formula, symmetry, system, method, computed E_g [eV], measured
1T-tin diselenide, P-3m1, "isolated sheet, 1 layer thick", r2SCAN+D3(BJ), 1.04, SnSe2 (P-3m1): band gap 1.0 eV (n-type)